Within r²SCAN+rVV10, Fr2NpCl6 (Fm-3m) is found to have a calculated energy gap of 1.81 eV. Sr4MgFe3O12 (Im-3m) was studied in r²SCAN+U, where its ωp equals 2.83 eV, its root-mean-square Fermi velocity equals 3.61 ×10⁵ m/s, its ρ0λ product equals 26.8 ×10⁻¹⁶ Ω m² and its degree of spin polarization of the current equals 56 %. Within r2SCAN, Na2InBS4 (I-4) is found to have a CBM effective mass of 0.38 m₀. Within r²SCAN+rVV10, Cs3RbAu2P2 (Pm) is found to have an electron effective mass along the b axis of 0.33 m₀, a conduction-band effective mass 19° off the bc-plane normal of 0.37 m₀ and an electron effective mass me* at 19° from c of 0.53 m₀. Within r2SCAN, Ca2Ga3Al (Fmmm) is found to have a position of the reflectivity dip of 480 nm and a reflectivity at the dip wavelength of 34 %. Y2CuGaGe2 (Pmm2) was studied in r2SCAN, where its shear modulus G equals 64.7 GPa, its Young's modulus E equals 157 GPa, its transverse contraction ratio equals 0.22, its density ρ equals 6.33 g cm⁻³, its B equals 89.8 GPa and its A^U equals 0.14. Within r²SCAN+rVV10, Cs4Ta2S11 (Pca21) is found to have a formation energy of -1.14 eV/atom. K3Y2AcO6 (C2/m) was studied in r2SCAN, where its conduction-band density-of-states effective mass equals 1.1 m₀, its effective DOS Nc (T = 300 K) equals 2.8e+19 cm^-3, its E_CB2 − E_CB1 equals 0.16 eV, its hole mass equals 2.8 m₀, its mh* (DOS) equals 4.2 m₀ and its Nv at 300 K equals 2.1e+20 cm^-3.